Computed values

Ag3Cl6F2Pt [No. 12] by r2SCAN => Fermi-level density of states g(EF) in the presence of SOC 0.23 per eV per atom